At the SCAN+rVV10 level, ZrMnGe in #62 shows a density of states within about 0.4 eV of the Fermi level of 0.572 states/eV per atom, a spin polarisation near the Fermi level of -37.69 % and a largest spin moment on one atom of 3.150 μB.

At the GGA-PBEsol level, aluminum-site tin (SnAl) in Zr5AlPb2 in #15 (1/4 substitution) shows a density of states within about 0.4 eV of the Fermi level of 0.930 states/eV per atom.

According to r²SCAN, Bi substituting for In in D019 Ti3In in P63/mmc (1 in 6) has a density of states within about 0.4 eV of the Fermi level of 1.081 states/eV per atom.

According to r²SCAN, Ti6Al7 in R-3m has a density of states within about 0.4 eV of the Fermi level of 0.575 states/eV per atom.

At the r²SCAN level, Y8Si3Te4Se in #166 shows a density of states within about 0.4 eV of the Fermi level of 0.275 states/eV per atom.

At the r²SCAN level, Ta substituting for Nb (next to 3 Hf, 3 Mo and 6 Nb) in Hf3Nb2Mo3C4 in P3m1 (25% Ta) shows a density of states within about 0.4 eV of the Fermi level of 0.670 states/eV per atom.

According to GGA-PBEsol, MgYZn2In in #22 has a density of states within about 0.4 eV of the Fermi level of 0.468 states/eV per atom.

At the HSE level, Ga substituting for Sn in Ni6SnSe2 in Cm (1 in 4) shows a density of states within about 0.4 eV of the Fermi level of 0.382 states/eV per atom.

At the GGA-PBEsol level, Sr4PdZn3 in Pmm2 shows a density of states within about 0.4 eV of the Fermi level of 0.684 states/eV per atom.

According to r²SCAN, copper-site silicon (SiCu) in Cu2SnTe3 in #8 (1/10 substitution) has a density of states within about 0.4 eV of the Fermi level of 0.349 states/eV per atom.

According to MS-PBEl, MoIrRh3Ni3 in #115 has a density of states within about 0.4 eV of the Fermi level of 1.360 states/eV per atom.

According to GGA-PBEsol, P substituting for B in Nb3Ru5B2 in P4/mbm (1 in 8) has a density of states within about 0.4 eV of the Fermi level of 0.462 states/eV per atom.

At the GGA-PBEsol level, Au substituting for Pd in PtPdSi in Pnma (1 in 8) shows a density of states within about 0.4 eV of the Fermi level of 0.174 states/eV per atom.

According to r²SCAN, Sc5S2 in #15 has a density of states within about 0.4 eV of the Fermi level of 0.907 states/eV per atom.

At the r²SCAN level, RhSi2 in #12 shows a density of states within about 0.4 eV of the Fermi level of 0.245 states/eV per atom.

At the r²SCAN level, Sr4Ca2Pt3Li3 in #1 shows a density of states within about 0.4 eV of the Fermi level of 0.544 states/eV per atom and an energy of mixing from Sr2PtLi and Ca2PtLi in the R3m structure of 1.106 meV/atom.